Computed values

[SCAN] PbBi2RuO6 (space group Pmm2): mean density of states in a window of roughly ±0.2 eV centred on EF = 0.199 states/eV per atom
[RPBE] L10 FeNi, -2% biaxial strain in the (001) plane: mean density of states in a window of roughly ±0.2 eV centred on EF = 0.593 states/eV per atom, Fermi-surface average of vF = 4.912 10⁵ m/s, degree of spin polarisation around EF = -31.92 %, maximum local spin moment = 2.608 Bohr magnetons [experiment: unstrained Fe0.5Ni0.5 (alloy, Fm-3m): ordered moment = 2.54 μB (single crystal, for Fe, 300 K, disordered, neutron scattering)]
[revPBE] HfZrN2F2 (space group P-4m2): ΔEf = -2.41 eV/atom
[DFT (r2SCAN)] Bi2ScAlO6 (space group P4/mmm): a = 3.934 Å, length of lattice vector c = 7.721 Å, density ρ = 8.141 g/cm³, ⟨dNN⟩ = 2.064 Å, d_min(Bi–first shell) = 2.706 Å, largest Bi–ligand distance in the first coordination shell = 2.807 Å
[DFT (PBEsol)] ordered GaP0.5As0.5 (space group P3m1): average volume per atom = 21.3 Å^3/atom
[DFT-LDA] MgCdCl4, sheet (remark: doubtful; without LO-TO splitting): highest optical phonon frequency at Γ = 354 cm⁻¹
[hybrid DFT (HSE06)] LaScB2S6 (space group R-3): computed Eg (direct) = 3.195 eV
[PW91] HfTiN (space group Cmmm): mean density of states in a window of roughly ±0.2 eV centred on EF = 0.467 states/eV per atom